DFT results

At the LAK on r2SCAN geometries level, bulk InSb (F-43m) in which 6.25% of the antimony sites are occupied by tellurium (impurity density 9.0×10²⁰ cm⁻³) (periodic dopant array, charge state q = 0, cell fixed to the undoped r2SCAN+rVV10 lattice, no SOC) (remark: the same calculation in HSE06 missed its lab check) shows a calculated ΔE$_{g}$ on doping (host-like band edges) of -0.013 eV.
According to r2SCAN+rVV10//rev-vdW-DF2, CO$_{2}$* scission to CO* + O* on Si-terminated Mo$_{3}$Si (110) precovered by 3.0 CO nm⁻² (surface cell area 1.35 nm²) (remark: not checked against measurements) has a reaction energy for separately adsorbed reactants and products of -1.05 eV.
According to PBEsol ΔSCF on r2SCAN+rVV10 geometries, a C atom (in C5H16NSi, which has no bond to the surface; bonded to 3 H and Si; C-Si 1.85 Å; one of 2 alike) of reacted SiMe3(NMe2) (turned into C5H16NSi (with H from the slab, with no bond to the surface)) on (3OH + H$_{2}$O)/GaN(0001) with one adsorbate on each top-layer Ga (adsorbate coverage of 0.95 per nm²) (remark: not checked against measurements; the slab has an unscreened polarization field; the surface is metastable, as it has a lower form; other products may be lower) has a XPS chemical shift of C 1s with respect to C bonded to 3 H and one Si in gaseous (dimethylamino)trimethylsilane of 0.23 eV.
At the HSE06 on r2SCAN+rVV10 geometries level, antipolar orthorhombic (Pbca) Hf0.5Zr0.5O2 with Tb on 12.5% of the cation sites and compensating vacancies on 3.12% of the O sites (stress-free, one quasi-random Hf14Zr14Tb4O62 cell) (remark: not checked against measurements; 4f levels left out) shows a calculated band gap E$_{g}$ (counting any defect levels) of 5.30 eV.
According to r2SCAN+rVV10//rev-vdW-DF2, SiHI$_{3}$ on PF$_{3}$-precovered (2.9 nm⁻²) Ni-terminated δ-Ni$_{2}$Si(100), b<a<c (surface cell area 1.05 nm²) (remark: the same calculation in rev-vdW-DF2 missed its lab check on clean surfaces; the layer rearranges into a higher form than its reference, and a lower one may exist; an adsorbate has partly split; an adsorbed state may be short-lived) has an E$_{ad}$ (negative = bound) of -2.56 eV.
According to DD-PBE0 on HSE06 geometries, Zn-site Ag neighboring O-site S in zincite (ZnO) (charge 0, spin 1/2, about C3v symmetry, nucleus: Zn with 3 O at 1.95 to 1.96 Å and 1 S at 2.27 Å, 3.78 Å from the atom with the most spin, mean of 3 alike) has a C$_{Q}$(⁶⁷Zn) of 13.1 MHz and a N↑ − N↓ in the atom's Voronoi cell of 0.008 electrons.
At the RPBE//r2SCAN+rVV10 level, the reaction Ga* + 3 F* + 2 Ga(NMe2)3(g) → Ga vacancy + 3 GaF(NMe2)2(g) at a top Ga atom (originally bonded to 6 F) on GaF3(01-12) at its sixfold site (2.01 nm² cell) (remark: r2SCAN+rVV10 missed its lab check on which materials etch) shows an overall reaction energy per atom removed of 1.21 eV.
At the r2SCAN+rVV10 level, a surface O atom (bonded to In, and to Ti of the adsorbate; 0.6 Å above the adsorbate-free surface's top heavy atom) beside the adsorbed product of the step O-H* + Ti(OiPr)4 → O-Ti(OiPr)3* + iPrOH on hydroxylated cubic bixbyite In$_{2}$O$_{3}$(111) (3.4 bridging OH/nm²) (adsorbate coverage of 0.56 per nm²) (remark: the product may have lower forms) shows a bond length d(O-In) of 2.13 Å and a d(O–Ti_ads) of 1.70 Å.
At the PBEsol on HSE06 geometries level, a Si dangling bond (backed by two Si and one O) (charge +1; 1.0 Å into the Si from the Si/SiO2 interface at the channel's upper face; nearest its centre are Si at 0.0 Å, O at 1.6 Å and Si at 2.3 Å) in a stack of HfO2/SiO2 on Si(001) (remark: atoms' shifts narrowly missed their lab check; one small model of the interface) shows a defect-induced initial-state Si 2p CLS of a single atom at 3.3 Å from the centre of the defect of 0.50 eV, a defect-induced initial-state O 1s CLS of a single atom at 3.6 Å from the centre of the defect of 0.21 eV, a defect-induced initial-state Si 2p binding-energy shift averaged over 3 atoms 3.8 Å from the defect center of 0.33 eV, an initial-state contribution to the defect-induced Si 2p binding-energy shift ΔE$_{B}$ of an individual atom 3.9 Å from the defect center (algebraically 3rd highest of 3 distinct shifts at that distance) of 0.17 eV, an initial-state Si 2p binding-energy shift caused by the defect, mean over 2 atoms 3.9 Å from the defect's centre, the 2nd highest in value of 3 sorts there of 0.30 eV and an initial-state Si 2p core-level shift (CLS) in binding energy due to the defect for a single atom at 3.9 Å from its centre (highest in value of 3 inequivalent sites there) of 0.36 eV.
According to DD-RSH-CAM, interstitial Ru in ZrSiO4 in I41/amd (remark: a lower state may be missing; less sure for a partly filled d or f shell; this method missed its lab check) has a trap level E$_{t}$ − E$_{v}$ (+/0) of 5.53 eV, a trap depth E$_{c}$ − E$_{t}$ (+/0) of 2.47 eV, a trap level E$_{t}$ − E$_{v}$ (0/2−) of 6.30 eV and a trap depth E$_{c}$ − E$_{t}$ (0/2−) of 1.70 eV.
According to r2SCAN ΔSCF on r2SCAN+rVV10 geometries, a surface Si atom (bonded to 4 Ni and Si, and to Ti and I of the adsorbate; level with the adsorbate-free surface's top heavy atom) beside intact adsorbed TiI4 on clean NiSi(010) slab (Miller indices referred to the Pnma cell with b shortest) (adsorbate coverage of 0.89 per nm²) (remark: its lab check passed, but had no case like this; the thin slab distorts; the surface is metastable, as it has a lower form; partly dissociated, with a bond stretched by over 18%; at best metastable, as a reacted form is lower) has a Si 2p3/2 core-level binding energy (CLBE, Fermi-level reference, aligned to one measured peak) of 99.48 eV, a XPS chemical shift of Si 2p3/2 from the substrate component of -0.09 eV, a Si 2p3/2 core-level shift excluding final-state screening, relative to the same line of the substrate of -0.02 eV and a relaxation contribution to the Si 2p3/2 chemical shift with respect to the substrate peak of -0.07 eV.
According to PBEsol + Landauer transport, substitutional W on Ru sites at the Σ3 (111)[1-10] STGB in CsCl-structured RuAl (6.49 solutes per nm² of boundary) (remark: the same calculation in r2SCAN missed its lab check on pure metals' clean boundaries; may not be converged) has a ΔRA relative to the clean boundary of 0.85 fΩ m², a specific resistance (resistance × area) of 2.35 fΩ m², a mean electron reflection probability of 76.5 % and a Landauer conductance per unit area of 0.3257 ×10¹⁵ S/m².
According to DFT-r2SCAN, wurtzite AlN co-doped with Be (8.33% of cation sites) and Ge (8.33% of cation sites) (σ = 0, Al$_{40}$Be$_{4}$Ge$_{4}$N$_{48}$ SQS (one configuration), homogeneous P reversal, wurtzite → h-BN-like → inverted wurtzite) (remark: the same calculation in r2SCAN+rVV10 missed its lab check; real films switch at far lower fields) has a forward intrinsic coercive field (maximum-slope estimate from the switching path) of 30.9 MV/cm and an E$_{c}$ (intrinsic, max. path slope, backward) of 31.7 MV/cm.
At the DFT-r2SCAN level, a Zn atom (neighbours O at 1.98, 2.00, 2.02 and 2.02 Å; nearest metal Zn at 2.91 Å) in a-In–Ga–Zn–O with cation ratio In:Ga:Zn = 1:1:2 (undefected host, quenched structure no. 8) (remark: not checked against measurements; a learned potential made the glass) shows a Zn 1s binding energy shift without final-state effects, relative to the Zn average in the defect-free film of 0.43 eV.
According to ωB97M-V/SMD//B3LYP-D4, the aqueous cleavage of the Zr-N bond of ZrF3-NH2 (a cluster model of the oxidised surface of a nitride of Zr) by H2O2 (keeping its O-O bond) (3 further explicit waters, etchant at 1 mol/L, a path on which the metal first binds the new group) (remark: this method missed its lab check; the metal has fewer neighbors than in many solids, so may react far more easily than its film; the metal may hold too few waters; ωB97M-V's barriers on metals are below measured ones) has a Gibbs energy of activation at 25 °C taken as the largest increase from the reactants or any preceding minimum of 47.4 kJ mol⁻¹ and a log10(k$_{Eyring}$/s⁻¹) per bond at 25 °C with 1 mol/L etchant of 4.5.
According to DFT-HSE06, Hf-site Ti neighboring interstitial O in o-HfO$_{2}$ in Pca2$_{1}$ (charge -1, spin 1/2, about C1 symmetry, nucleus: O with 1 O at 2.02 Å and 3 Hf at 2.06 to 2.35 Å, part of the defect and with the most spin) (remark: this charge is never the stable one; the electron may be partly the host's own) has a local p-channel spin population (PAW-sphere projection) of 0.468 electrons.
According to DD-r2SCAN, Mg on Si's site next to Si on C's site in 4H-SiC in P63mc (on the quasi-cubic site of C and the quasi-cubic site of Si, net spin 1 μB at charge +3 and 2 μB at charge +2) (remark: it has rearranged away from the named sites; one charge is never the lowest (negative U); one vibration describes it poorly; such barriers missed their lab check, and real ones can be far lower) has a Marcus activation energy for electron capture by the defect in charge state +3 of 0.98 eV and a Marcus-theory energy barrier to hole capture, initial charge +2 of 0.21 eV.
According to r2SCAN-D4//ωB97X-D3(BJ), the gas-phase dissociative ionization e⁻ + Y(OH)(OiPr)2 → Y(OH)(OiPr) + OiPr⁺ (rearranged) + 2 e⁻ (remark: not checked against measurements) has a reaction threshold energy from thermochemistry at 0 K of 10.28 eV.
At the HSE06-D3//r2SCAN+rVV10 level, RuO$_{4}$ on clean MgO(100) (undissociated, 0.71 molecules/nm²) (remark: not checked against measurements; the gap nearly closes, so it's sensitive to the cell and method) shows an energy of adsorption, negative when adsorption is favorable of -0.82 eV.
At the DFT-HSE06 level, Y-site Ca neighboring Y-site Ge in cubic Y$_{2}$O$_{3}$ in Ia-3 (most stable configuration of each charge state) (remark: the supercell may bias an open shell's anisotropy; not checked against measurements) shows a (+2/+1) charge transition level above the VBM at -1.5% hydrostatic volume change of 0.481 eV, a (+2/+1) charge transition level above the VBM at +1.5% hydrostatic volume change of 0.579 eV, an ε(+2/+1) − E$_{VBM}$ at -2% (001) biaxial strain, lowest-energy orientation of 0.512 eV, an ε(+2/+1) − E$_{VBM}$ at +2% (001) biaxial strain, lowest-energy orientation of 0.552 eV, a thermodynamic transition level (+2/+1) relative to the valence band maximum, uniaxial stress along [110] giving -1% strain, energetically preferred orientation of 0.517 eV and a thermodynamic transition level (+2/+1) relative to the valence band maximum, uniaxial stress along [110] giving +1% strain, energetically preferred orientation of 0.523 eV.
According to transition-state theory on HSE06-D3(BJ)//r2SCAN+rVV10 with a ωB97M-V cluster correction, the reaction GeH3SiH3(g) → GeH3* + SiH3* (dissociative adsorption) at two bonded surface atoms (bare Ge and bare Ge) on H-covered Ge(110) surface, apart from the reacting sites (1.36 nm² surface cell) (remark: r2SCAN+rVV10 missed its lab check on barriers; a lower path may exist) has a common logarithm of the barrier-crossing frequency per free site, in s⁻¹, from the gas at 1 Torr and 300 °C of -0.6, a common logarithm of the barrier-crossing frequency per free site, in s⁻¹, from the gas at 1 Torr and 400 °C of -0.3, a common logarithm of the barrier-crossing frequency per free site, in s⁻¹, from the gas at 1 Torr and 500 °C of -0.1, a log10[k(300 °C)/s⁻¹], starting from the adsorbed state of 6.1, a log10[k(400 °C)/s⁻¹], starting from the adsorbed state of 6.9 and a log10[k(500 °C)/s⁻¹], starting from the adsorbed state of 7.6.
At the DFT-PBEsol level, randomly placed F atoms on Al sites in Al in Fm-3m (5.8 per 100 lattice sites) (remark: many defects may have changed form on relaxing) shows a Fermi-level DOS per atom of 0.38 states/(eV atom).
At the r2SCAN+rVV10//rev-vdW-DF2 level, the reaction Rh(cyclo[CH2CH2CHCHCH2CHCHCH])(acac)* → Rh(acac)* + cyclo[CH2CH2CHCHCH2CHCHCH]* on Rh(100) (acac: acetylacetonate) (remark: the same calculation in rev-vdW-DF2 missed its lab check; only an estimate, as no saddle converged) shows an E$_{TS}$ − E$_{IS}$, with the adsorbed reactant as initial state of 1.28 eV.
According to r2SCAN+rVV10, an antiparallel bilayer of GaSe-type AlTe with its upper layer shifted 5/12 of the cell's long diagonal from AbbA AccA stacking (sites lettered from the bottom, anions in capitals, AbbA BaaB is at 1/3) (remark: not checked against measurements) has a stacking energy relative to AbbA BaaB of 9.06 meV per unit cell and a van der Waals gap (distance between facing atomic planes) of 3.687 Å.